Calculated properties

Within GGA-PBEsol, AgSn2Sb (R3m, #160) is found to have a Debye temperature derived from elastic moduli of 140.3 K.

Ta3NbAsP3 (Cm) was studied in r2SCAN meta-GGA, where its formation energy equals -0.95 eV/atom.

ordered Sn0.5Ge0.5 (P3m1, #156) (at 1.5 GPa) was studied in DFT-LDA, where its DOS near E_F (about ±0.2 eV) equals 0.115 states/eV per atom.

Within GGA-PBEsol, SrRuIrSi2 (I-4m2, #119) is found to have a formation energy of -0.81 eV/atom.

Within DFT-LDA, SiTe2 (Ibam) (remark: without LO-TO splitting) is found to have a highest phonon wavenumber at q = 0 (without LO–TO splitting) of 398 cm-1.

LiHS (Ama2, #40) was studied in r2SCAN meta-GGA (remark: without LO-TO splitting), where its highest phonon wavenumber at q = 0 (without LO–TO splitting) equals 2659 cm-1.

Hf3C2N (I4/mmm, #139) was studied in HSE06 hybrid DFT, where its mean atomic volume equals 12.2 Å³ per atom.

Within PET-OMat-S (machine-learned potential), Zr3MoPd2Si3 (Amm2, #38) (remark: without LO-TO splitting) is found to have a highest phonon wavenumber at q = 0 (without LO–TO splitting) of 353 cm-1.

KNaAl2Si2 (P4mm) was studied in GGA-PBEsol, where its elastic constant C44 equals 16.51 GPa, its ν_H equals 0.245, its v_L (polycrystal) equals 5.038 km/s, its speed of sound (shear waves, polycrystal) equals 2.926 km/s and its Debye temperature derived from elastic moduli equals 340.4 K.

Hf2RhAu3 (P4mm, #99) (-1% uniaxial strain parallel to [110]) was studied in r2SCAN meta-GGA, where its mean atomic volume equals 17.7 Å³ per atom.

MgCu2GeTe4 (I-42m, #121) (biaxially strained by +4.5% in the (001) plane) was studied in r2SCAN meta-GGA, where its ΔE vs. the undeformed cell equals 20.08 meV/atom and its mean in-plane stress σ_∥ (positive = tensile) equals 2.419 GPa.

LiH2I (P2_1/m, #11) was studied in SevenNet-0+D3(BJ) (machine-learned potential) (remark: doubtful), where its mean atomic volume equals 18.5 Å³ per atom.

TiPd5Si4 (P4/mmm, #123) was studied in MACE-MPA-0 (machine-learned potential), where its formation energy equals -0.38 eV/atom.

Within GGA-PBEsol, AgZr2Sn (I4/mmm, #139) is found to have an incompressibility of 118 GPa.

MoPtO4 (I4_1md, #109) was studied in r2SCAN meta-GGA, where its DOS near E_F (about ±0.4 eV) equals 0.551 states/eV per atom.

Within r2SCAN meta-GGA, AgLiSn2Br6 (R3, #146) (at the lattice parameters of NaLiSn2Br6) is found to have a calculated minimum direct band gap of 3.300 eV.